{"compound": "barium titanium tin oxide (Ba2TiSnO6)", "space_group": "No. 225", "system": "-0.75% biaxial strain in the (001) plane", "method": "PBEsol", "theoretical density [g/cc]": 6.796, "mean nearest-neighbor separation [Å]": 2.149, "shortest Sn–neighbor distance in the first coordination shell [Å]": 2.061, "largest Sn–ligand distance in the first coordination shell [Å]": 2.085, "(001) out-of-plane strain [%]": 0.514}
{"compound": "intermetallic La6TiNbBi10", "space_group": "No. 162", "system": "+1% biaxial strain in the (0001) plane, other dimensions held", "method": "PBEsol", "remark": "doubtful", "E(ε) − E(0) [meV per atom]": 2.255}